Simulation summary

A Ga atom (bonded to 4 O at 1.79 to 1.87 Å) in amorphous In-Ga-Zn-O (In:Ga:Zn = 1:4:1) (non-defective cell, melt-quench realization 4) was studied in r²SCAN with semicore states (remark: such values missed their lab check; a learned potential made the glass), where its ⁷¹Ga quadrupole coupling constant (C_Q) equals -19.3 MHz.
Within LAK on r²SCAN geometries, a Ga atom (bonded to 5 O at 1.86 to 2.09 Å) in amorphous InGaO_x (In/Ga = 1/2) (non-defective cell, melt-quench realization 8) (remark: such values missed their lab check; a learned potential made the glass) is found to have a ⁷¹Ga quadrupole coupling constant (C_Q) of 12.5 MHz.
A Ga atom (neighbours O at 1.81, 1.83, 1.87 and 1.88 Å; nearest metal In at 2.93 Å; 3.88 Å from the defect) at interstitial H (charge +1; as a hydroxyl; nearest metals Ga at 2.3 Å, Ga at 2.6 Å, In at 2.6 Å, In at 3.0 Å and Ga at 3.0 Å) in amorphous In-Ga-Zn-O (In:Ga:Zn = 2:3:1) was studied in r2SCAN (remark: such values missed their lab check; a learned potential made the glass), where its ⁷¹Ga quadrupole coupling constant (C_Q) equals -23.5 MHz and its ηQ equals 0.45.
A Ga atom (bonded to 4 O; 3.48 Å from the defect) at interstitial H (charge -1; as H on metal; nearest metals Ga at 1.5 Å, Ga at 2.6 Å, Ga at 2.8 Å, Ga at 3.4 Å and Zn at 3.4 Å) in amorphous In-Ga-Zn-O (In:Ga:Zn = 1:2:1) was studied in r2SCAN (remark: such values missed their lab check; a learned potential made the glass; usually not the lowest form at this charge; includes a lasting rearrangement of the glass), where its ⁷¹Ga quadrupole coupling constant (C_Q) equals 11.9 MHz and its ηQ equals 0.12.
Within HSE06 on r²SCAN geometries, a Ga atom (bonded to 4 O; 2.72 Å from the defect) at interstitial H (charge -1; as H on metal; nearest metals Ga at 1.5 Å, Ga at 2.7 Å, Ga at 2.8 Å, Ga at 3.2 Å and Zn at 3.4 Å) in amorphous GaZnO_x (Ga/Zn = 5/1) (remark: such values missed their lab check; a learned potential made the glass; usually not the lowest form at this charge) is found to have a ⁷¹Ga quadrupole coupling constant (C_Q) of -24.5 MHz.
Within HSE06 on r²SCAN geometries, a Ga atom (bonded to 4 O; 3.60 Å from the defect) at an O vacancy (charge +2; the missing O was bonded to 1 Ga and 2 Zn; nearest metals Zn at 2.1 Å, Ga at 2.1 Å, Zn at 2.9 Å, In at 2.9 Å and Ga at 3.1 Å) in amorphous InGaZnO4 (cooled at 3 K/ps) (remark: such values missed their lab check; a learned potential made the glass; includes a lasting rearrangement of the glass) is found to have a ⁷¹Ga quadrupole coupling constant (C_Q) of -21.6 MHz.
Within r2SCAN, a Ga atom (bonded to 4 O; 2.91 Å from the defect) at an O vacancy with one H 3.0 Å away (charge -1; as H on metal; the missing O was bonded to 2 Ga and 2 Zn; the metals nearest to the vacant site are Ga at 1.1 Å, Ga at 1.7 Å, Zn at 2.5 Å, Ga at 3.2 Å and Zn at 3.4 Å) in amorphous GaZnO_x (Ga/Zn = 2/1) (remark: such values missed their lab check; a learned potential made the glass; metals trap two of the electrons; includes a lasting rearrangement of the glass) is found to have a ⁷¹Ga quadrupole coupling constant (C_Q) of -10.4 MHz and a ηQ of 0.87.
A Ga atom (bonded to 4 O; 3.72 Å from the defect) at an O vacancy (charge +2; the missing O was bonded to 2 Ga and 1 Zn; nearest metals Ga at 2.0 Å, Ga at 2.4 Å, Zn at 2.7 Å, Ga at 3.5 Å and Ga at 3.7 Å) in amorphous GaZnO_x (Ga/Zn = 1/1) was studied in HSE06 on r²SCAN geometries (remark: such values missed their lab check; a learned potential made the glass), where its ⁷¹Ga quadrupole coupling constant (C_Q) equals 13.9 MHz.
Within LAK on r²SCAN geometries, a Ga atom (bonded to 6 O; to 5 O without the defect; 2.58 Å from the defect) at interstitial H (charge -1; as a hydroxyl; nearest metals Ga at 2.4 Å, Ga at 2.4 Å, Ga at 2.6 Å, Ga at 2.6 Å and Ga at 2.6 Å) in am-Ga2O3 (remark: such values missed their lab check; a learned potential made the glass; metals trap two of the electrons; includes a lasting rearrangement of the glass) is found to have a ⁷¹Ga quadrupole coupling constant (C_Q) of 10.9 MHz.
Within LAK on r²SCAN geometries, a Ga atom (bonded to 5 O; 3.93 Å from the defect) at an O vacancy holding one H (charge -1; as H on metal; the missing O was bonded to 4 Ga; nearest metals Ga at 1.4 Å, Ga at 1.8 Å, Ga at 2.3 Å, Ga at 2.5 Å and Ga at 3.3 Å) in amorphous In-Ga oxide (In:Ga = 1:5) (remark: such values missed their lab check; a learned potential made the glass; it may ionize in a larger cell; metals trap two of the electrons, and in HSE06 such forms are almost never as stable as charge +1) is found to have a ⁷¹Ga quadrupole coupling constant (C_Q) of 26.4 MHz.
Within LAK on r²SCAN geometries, a Ga atom (bonded to 5 O at 1.84 to 2.22 Å) in amorphous InGaO_x (In/Ga = 2/1) (non-defective cell, melt-quench realization 6) (remark: such values missed their lab check; a learned potential made the glass) is found to have a ⁷¹Ga quadrupole coupling constant (C_Q) of -25.5 MHz.
A Ga atom (bonded to 4 O at 1.81 to 1.88 Å) (the higher in coupling of 2 such) in amorphous Ga-Zn oxide (Ga:Zn = 1:2) (defect-free, quenched sample 3) was studied in r²SCAN with semicore states (remark: such values missed their lab check; a learned potential made the glass), where its ⁷¹Ga quadrupole coupling constant (C_Q) equals 12.8 MHz.
Within LAK on r²SCAN geometries, a Ga atom (bonded to 4 O; 2.95 Å from the defect) at an O vacancy with one H 2.6 Å away (charge -1; as H on metal; the missing O was bonded to 3 In; the metals nearest to the vacant site are In at 1.6 Å, In at 2.2 Å, In at 2.5 Å, In at 2.8 Å and Ga at 3.0 Å) in amorphous InGaO_x (In/Ga = 3/1) (remark: such values missed their lab check; a learned potential made the glass; it may ionize in a larger cell; metals trap two of the electrons, and in HSE06 such forms are almost never as stable as charge +1; the sign means little, as η is near 1) is found to have a ⁷¹Ga quadrupole coupling constant (C_Q) of 8.8 MHz.
A Ga atom (bonded to 5 O at 1.87 to 2.05 Å) in amorphous In-Ga-Zn oxide (In:Ga:Zn = 3:1:1) (defect-free, quenched sample 7) was studied in LAK on r²SCAN geometries (remark: such values missed their lab check; a learned potential made the glass), where its ⁷¹Ga quadrupole coupling constant (C_Q) equals 15.0 MHz.
Within HSE06 on r²SCAN geometries, a Ga atom (bonded to 4 O; 2.80 Å from the defect) at interstitial H (charge -1; as a hydroxyl; nearest metals Zn at 2.4 Å, Ga at 2.4 Å, Ga at 2.6 Å, Ga at 2.8 Å and Zn at 3.1 Å) in amorphous In-Ga-Zn-O (In:Ga:Zn = 1:3:6) (remark: such values missed their lab check; a learned potential made the glass; metals trap two of the electrons, and in HSE06 such forms are almost never as stable as charge +1) is found to have a ⁷¹Ga quadrupole coupling constant (C_Q) of -19.5 MHz.
A Ga atom (with a share of the trapped electrons; neighbours O at 1.85, 1.89 and 1.92 Å; nearest metal Zn at 2.47 Å; 4.17 Å from the defect) at interstitial H (charge -1; as a hydroxyl; nearest metals Zn at 2.4 Å, Ga at 2.4 Å, Zn at 2.5 Å, Zn at 2.7 Å and Zn at 2.7 Å) in amorphous Ga-Zn oxide (Ga:Zn = 1:5) was studied in LAK on r²SCAN geometries (remark: such values missed their lab check; a learned potential made the glass; metals trap two of the electrons, and in HSE06 such forms are almost never as stable as charge +1; includes a lasting rearrangement of the glass), where its ⁷¹Ga quadrupole coupling constant (C_Q) equals -19.4 MHz and its ηQ equals 0.55.
A Ga atom (bonded to 5 O; 3.68 Å from the defect) at an O vacancy (charge +2; the missing O was bonded to 1 In, 2 Ga and 1 Zn; nearest metals Zn at 2.2 Å, Ga at 2.3 Å, Ga at 2.4 Å, In at 2.5 Å and Zn at 3.4 Å) in amorphous In-Ga-Zn oxide (In:Ga:Zn = 3:1:2) was studied in r2SCAN (remark: such values missed their lab check; a learned potential made the glass), where its ⁷¹Ga quadrupole coupling constant (C_Q) equals 14.3 MHz and its ηQ equals 0.64.
A Ga atom (bonded to 6 O; 3.80 Å from the defect) at an O vacancy with one H 2.4 Å away (charge -1; as H on metal; the missing O was bonded to 1 In, 1 Ga and 2 Zn; the metals nearest to the vacant site are Zn at 1.5 Å, Zn at 1.6 Å, In at 2.0 Å, Ga at 3.0 Å and Ga at 3.6 Å) in amorphous In-Ga-Zn-O (In:Ga:Zn = 1:1:2) was studied in r2SCAN (remark: such values missed their lab check; a learned potential made the glass; it may ionize in a larger cell; metals trap two of the electrons, and in HSE06 such forms are almost never as stable as charge +1; includes a lasting rearrangement of the glass), where its ⁷¹Ga quadrupole coupling constant (C_Q) equals 14.6 MHz and its ηQ equals 0.42.